Computed values

With rVV10, we obtain for triclinic C7H6ClNO4S in P-1 (-1.5% uniaxial strain along [001], other dimensions held) an average distance from each atom to its closest neighbor of 1.248 Å, a minimum first-shell coordination distance d_min of H of 1.087 Å and a longest H bond length in the first coordination shell of 1.099 Å.

Calculations on orthorhombic niobium monoarsenide in Pnma (on the lattice of MoAs) with r2SCAN meta-GGA yield an average distance from each atom to its closest neighbor of 2.519 Å and a Nb-site bond length averaged over the 6 nearest neighbours of 2.598 Å.

With r2SCAN meta-GGA, we obtain for Ti2Al2C3 in C2/m (+4.5% shear strain between [001] and [010]) an average distance from each atom to its closest neighbor of 2.034 Å, a minimum first-shell coordination distance d_min of Ti of 2.072 Å and a longest Ti bond length in the first coordination shell of 2.238 Å.

Calculations on tetragonal Sr2ZnAg4Ga3 in P-4m2 (on the lattice of Sr2MgAg4Ga3) with r2SCAN meta-GGA yield an average distance from each atom to its closest neighbor of 2.824 Å and a Zn-site bond length averaged over the 4 nearest neighbours of 2.678 Å.

Calculations on high tridymite (silicon(IV) oxide) (+3.6% shear strain between [1-100] and [0001]) with HSE06 hybrid DFT yield an average distance from each atom to its closest neighbor of 1.600 Å, a minimum first-shell coordination distance d_min of Si of 1.596 Å and a longest Si bond length in the first coordination shell of 1.608 Å.

Calculations on hemusite (Cu6SnMoS8) (+1.8% shear strain between [110] and [001]) with HSE06 hybrid DFT yield an average distance from each atom to its closest neighbor of 2.300 Å, a minimum first-shell coordination distance d_min of Cu of 2.319 Å and a longest Cu bond length in the first coordination shell of 2.331 Å.

Calculations on hexagonal CoIr3Ge2 in P-6m2 (on the lattice of PtIr3Ge2) with r2SCAN meta-GGA yield an average distance from each atom to its closest neighbor of 2.533 Å and a Co-site bond length averaged over the 3 nearest neighbours of 2.455 Å.

With r2SCAN meta-GGA, we obtain for cubic HfVF6 in Fm-3m (remark: doubtful: two programs disagree under PBEsol) an average distance from each atom to its closest neighbor of 1.999 Å.

With r2SCAN meta-GGA, we obtain for Ag3Cd2SbO6 in C2/m (on the lattice of Ag3Cd2BiO6) an average distance from each atom to its closest neighbor of 2.096 Å and a Sb-site bond length averaged over the 6 nearest neighbours of 2.019 Å.

With r2SCAN meta-GGA, we obtain for Mn2B in I4/mcm (+3% uniaxial strain along [100], other dimensions held) an average distance from each atom to its closest neighbor of 2.120 Å, a minimum first-shell coordination distance d_min of B of 2.035 Å and a longest B bond length in the first coordination shell of 2.185 Å.

Calculations on cubic YbPt in Pm-3m (+2.4% biaxial strain in the (111) plane, other dimensions held) with r2SCAN meta-GGA (remark: doubtful) yield an average distance from each atom to its closest neighbor of 2.979 Å, a minimum first-shell coordination distance d_min of Pt of 2.979 Å and a longest Pt bond length in the first coordination shell of 3.042 Å.

Calculations on NiCu6 in Fmmm with r2SCAN meta-GGA (remark: doubtful: the cells may differ in a second way, such as a distortion that only some of them made, so their differences needn't come from the stated change) yield an average distance from each atom to its closest neighbor of 2.438 Å.